DFT results

[r²SCAN molecular dynamics] bare Pt(111) surface, one impact of a neutral 4 eV Xe atom, angle to normal: 45°, impact parameters: 1.72 Å and 1.99 Å (two top-layer Pt atoms), slab temperature: 0 K, time: at max. force on projectile (remark: one trajectory, not a mean): projectile force F_proj = 6.1 eV/Å, projectile–Pt nearest-neighbor distance = 2.32 Å, instantaneous penetration depth of the projectile from the topmost host atom (negative above it) = -2.15 Å, kinetic energy E_kin of the bombarding particle = 2.33 eV
[r²SCAN molecular dynamics] bare W(100), one impact of a neutral 25 eV He atom, incident along the normal, on a line that passes 1.65 Å from W at the top and 1.80 Å from W at the top, slab at 0 K, at the moment of the greatest force on the projectile (remark: one trajectory, not a mean): projectile force F_proj = 77.4 eV/Å, projectile–W nearest-neighbor distance = 1.05 Å, instantaneous penetration depth of the projectile from the topmost host atom (negative above it) = 0.65 Å, kinetic energy E_kin of the bombarding particle = 3.08 eV
[r²SCAN molecular dynamics] Si(100)-(2×1), with one Cl on each dimer atom, one impact of a neutral 25 eV Ar atom, incident along the normal, aimed at a point 0.1 Å from the highest Si atom, on a line that passes 0.75 Å from Cl 1.9 Å above the top and 0.10 Å from Si at the top, slab at 0 K, at the moment of the greatest force on the projectile (remark: one trajectory, not a mean): projectile force F_proj = 27.9 eV/Å, projectile–Cl nearest-neighbor distance = 1.69 Å, instantaneous penetration depth of the projectile from the topmost host atom (negative above it) = -3.20 Å, kinetic energy E_kin of the bombarding particle = 10.75 eV